Computed values

LAK on r2SCAN geometries predicts that an O atom (bonded to 1 In, 1 Ga and 1 Zn; 3.65 Å from the defect) at an O vacancy (charge 0; the missing O was bonded to 2 In and 2 Zn; nearest metals In at 1.4 Å, Zn at 1.8 Å, In at 2.4 Å, Zn at 2.8 Å and In at 3.8 Å) in InGaZnO4 in the amorphous phase (remark: such values missed their lab check; a learned potential made the glass) has a ¹⁷O quadrupole coupling C_Q (eQV_zz/h) of 4.72 MHz.
HSE06 on r2SCAN geometries predicts that an O atom (neighbours Ga at 1.78 Å (which has 4 O), Zn at 2.00 Å (5 O), In at 2.08 Å (6 O); 3.02 Å from the defect) at interstitial H (charge -1; as H on metal; nearest metals Ga at 1.6 Å, Ga at 2.4 Å, Zn at 2.5 Å, Zn at 3.0 Å and In at 3.5 Å) in amorphous InGaZnO_x (In/Ga/Zn molar ratio 2/2/1) (remark: such values missed their lab check; a learned potential made the glass; usually not the lowest form at this charge; includes a lasting rearrangement of the glass; the sign means little, as η is near 1) has a ¹⁷O quadrupole coupling C_Q (eQV_zz/h) of -4.15 MHz and a quadrupolar asymmetry of 0.96.
LAK on r2SCAN geometries predicts that an O atom (bonded to 2 In, 1 Ga and 1 Zn; 3.83 Å from the defect) at an O vacancy holding one H (charge +1; as H on metal; the missing O was bonded to 1 In and 3 Zn; nearest metals Zn at 2.0 Å, In at 2.1 Å, Zn at 2.4 Å, Zn at 2.5 Å and Zn at 3.4 Å) in amorphous InGaZnO_x (In/Ga/Zn molar ratio 3/1/2) (remark: such values missed their lab check; a learned potential made the glass) has a ¹⁷O quadrupole coupling C_Q (eQV_zz/h) of 2.83 MHz.
r2SCAN with semicore states gives an O atom (bonded to 2 In and 1 Ga at 1.83 to 2.20 Å) in amorphous InGaZnO_x (In/Ga/Zn molar ratio 1/3/2) (defect-free, melt-quenched sample 7) (remark: such values missed their lab check; a learned potential made the glass) a ¹⁷O quadrupole coupling C_Q (eQV_zz/h) of 4.64 MHz.